Computed values

Cs2Rb3KTa2O8 in R3, (02-21) surface
functional: r2SCAN
surface energy: 0.24 J/m2